Calculated properties

Hf<sub>0.625</sub>Ti<sub>0.375</sub>O<sub>2</sub> (P2<sub>1</sub>/c, monoclinic), disordered solid solution by r2SCAN → ⟨d<sub>NN</sub>(Hf–O)⟩ 2.13 Å, ⟨d<sub>NN</sub>(Ti–O)⟩ 2.07 Å